Simulation summary

AlInN2 (Cm) (-0.75% biaxial strain in the (001) plane) was studied in DFT-LDA, where its CBM effective mass equals 0.17 m0.

MgInAlO4 (R3m) was studied in r²SCAN, where its CBM effective mass equals 0.33 m0.

strontium hafnate (SrHfO3) (Imma) (under biaxial strain of -1.5% in the (001) plane) was studied in GGA-PBE, where its CBM effective mass equals 0.59 m0.

Within r²SCAN, calcium sulfate (CaSO4) (F-43m) is found to have a CBM effective mass of 0.71 m0.

Within DFT-LDA, WMoS4 (R3m) (under biaxial strain of +2.4% in the (0001) plane) is found to have a CBM effective mass of 0.61 m0.

Within GGA-PBE, Ti3SiO8 (C2/m) (fixed Ge3SiO8 cell) is found to have a CBM effective mass of 0.83 m0.

Within r2SCAN+D4, MgZn6O7 (Imm2) is found to have a CBM effective mass of 0.21 m0.

GeTi3O8 (P312) was studied in r²SCAN (remark: doubtful: the cells may differ in a second way, such as a distortion that only some of them made, so their differences needn't come from the stated change), where its CBM effective mass equals 1.63 m0.

In2BP2As (Imm2) was studied in mBJ, where its CBM effective mass equals 0.35 m0.

Within PBEsol+D3(BJ), In2GaAlO6 (R3) is found to have a CBM effective mass of 0.23 m0.

Within GGA-PBE, ZrSiO4 (C2221) is found to have a CBM effective mass of 0.79 m0.

Within GGA-PBEsol, MgZn3O4 (Pmm2) (uniaxial strain ∥ [100]: +1.6%) is found to have a CBM effective mass of 0.21 m0.

Within PW91, HfZr2O6 (C2) (uniaxial strain ∥ [001]: -3%) is found to have a CBM effective mass of 0.65 m0.

InGaAlP3 (P3m1) was studied in GGA-PBEsol, where its CBM effective mass equals 0.13 m0.

LaFe3B4O12 (R32) was studied in revTPSS (remark: not the ground state; doubtful), where its CBM effective mass equals 7.21 m0.

cadmium metastannate (CdSnO3) (C2/m) was studied in GGA-PBEsol, where its CBM effective mass equals 0.19 m0.